Calculated properties

According to r2SCAN, an O atom (neighbours Ga at 1.80 Å (which has 4 O), Zn at 1.93 Å (4 O), In at 2.15 Å (4 O); 3.04 Å from the defect) at an O vacancy (charge +1; the missing O was bonded to 2 In, 1 Ga and 1 Zn; nearest metals In at 2.0 Å, Zn at 2.2 Å, Ga at 2.3 Å, In at 2.8 Å and Zn at 3.2 Å) in amorphous-phase InGaZnO4 (remark: a learned potential made the glass; it may ionize in a larger cell; this form is never the stable one in HSE06) has a s-orbital spin population in the atom's PAW sphere of 0.008 electrons and a p-orbital spin population in the atom's PAW sphere of 0.050 electrons.